Compound  Symmetry  Theory  Remark  Result
CuNd3Ge2  Pnma  DFT-r2SCAN  4f moments left out  maximum local magnetic moment 0.21 Bohr magnetons; net magnetization 0.14 T; abs(P(E_F)) 36 %; ferromagnetic stabilization energy relative to the lowest competing magnetic order 10 meV per magnetic atom
Li2CoSi4O10  P212121  r2SCAN+U  the magnetic order is undecided  maximum local magnetic moment 2.51 Bohr magnetons; net magnetization 0.15 T; ferromagnetic stabilization energy relative to the lowest competing magnetic order 0.0 meV per magnetic atom
Dy2CuGe4O12  P-1  DFT-r2SCAN  4f moments left out; the magnetic order is undecided  maximum local magnetic moment 0.71 Bohr magnetons; net magnetization 0.05 T; ferromagnetic stabilization energy relative to the lowest competing magnetic order 0.0 meV per magnetic atom
Ag32CrSc31  Im-3m  DFT-PBEsol  -  maximum local magnetic moment 3.69 Bohr magnetons; net magnetization 0.03 T; abs(P(E_F)) 2 %; ferromagnetic stabilization energy relative to the lowest competing magnetic order 11 meV per magnetic atom
Al2PtGd  Cmcm  DFT-r2SCAN  the magnetic order is undecided  maximum local magnetic moment 7.10 Bohr magnetons; net magnetization 0.00 T; abs(P(E_F)) 0.00 %; ferromagnetic stabilization energy relative to the lowest competing magnetic order -2 meV per magnetic atom
defect chalcopyrite manganese thiogallate  -  DFT-r2SCAN  -  maximum local magnetic moment 4.21 Bohr magnetons; net magnetization 0.00 T; ferromagnetic stabilization energy relative to the lowest competing magnetic order -7 meV per magnetic atom
V5TiC4  C2/m  DFT-r2SCAN  the magnetic order is undecided  maximum local magnetic moment 0.10 Bohr magnetons; net magnetization 0.04 T; abs(P(E_F)) 8 %; ferromagnetic stabilization energy relative to the lowest competing magnetic order 1 meV per magnetic atom
Al16Fe3Y4  P4/mmm  DFT-r2SCAN  the magnetic order is undecided  maximum local magnetic moment 1.83 Bohr magnetons; net magnetization 0.00 T; abs(P(E_F)) 0.00 %; ferromagnetic stabilization energy relative to the lowest competing magnetic order -65 meV per magnetic atom
Li24Nb7MoO32  Cm  DFT-r2SCAN  the magnetic order is undecided  maximum local magnetic moment 0.43 Bohr magnetons; net magnetization 0.02 T; ferromagnetic stabilization energy relative to the lowest competing magnetic order 0.0 meV per magnetic atom
Pt5Mn3  Cmmm  DFT-r2SCAN  -  maximum local magnetic moment 4.04 Bohr magnetons; net magnetization 0.42 T; abs(P(E_F)) 18 %; ferromagnetic stabilization energy relative to the lowest competing magnetic order -132 meV per magnetic atom
Ti2VIn  Cmcm  r2SCAN+rVV10  the magnetic order is undecided  maximum local magnetic moment 1.87 Bohr magnetons; net magnetization 0.00 T; abs(P(E_F)) 0.00 %; ferromagnetic stabilization energy relative to the lowest competing magnetic order -2 meV per magnetic atom
CoFeB2  Pmc21  DFT-r2SCAN  the magnetic order is undecided  maximum local magnetic moment 1.76 Bohr magnetons; net magnetization 0.00 T; abs(P(E_F)) 0.00 %; ferromagnetic stabilization energy relative to the lowest competing magnetic order -3 meV per magnetic atom
Mo2MnS4  C2/m  r2SCAN+rVV10  -  maximum local magnetic moment 4.11 Bohr magnetons; net magnetization 0.00 T; ferromagnetic stabilization energy relative to the lowest competing magnetic order -120 meV per magnetic atom
Li3Ti2V3O10  C2/m  r2SCAN+U  -  maximum local magnetic moment 1.51 Bohr magnetons; net magnetization 0.00 T; ferromagnetic stabilization energy relative to the lowest competing magnetic order -14 meV per magnetic atom
Ta16NiBa7O48  Cm  DFT-PBEsol  the magnetic order is undecided  maximum local magnetic moment 1.47 Bohr magnetons; net magnetization 0.02 T; ferromagnetic stabilization energy relative to the lowest competing magnetic order 0.0 meV per magnetic atom
CrPrCaO4  Cmc21  r2SCAN+U  4f moments left out  maximum local magnetic moment 2.31 Bohr magnetons; net magnetization 0.00 T; ferromagnetic stabilization energy relative to the lowest competing magnetic order -87 meV per magnetic atom